| Formula | Case | Method | Shortest bond from adsorbate Ti to surface Ru [Å] |
|---|---|---|---|
| Ti(OMe)4 adsorbed on bare RuAl(110) | undissociated, 1.00 molecules/nm² | rev-vdW-DF2 | 2.40 |